DFT results

HSE06 gives the (001) surface of TiGaAl [I4_1/amd] (thickness t = 18.0 Å) a calculated E_gap of 0.0 eV.

HSE06 gives CsKCd2Sb2 [P-3m1] a calculated E_gap of 0.7 eV.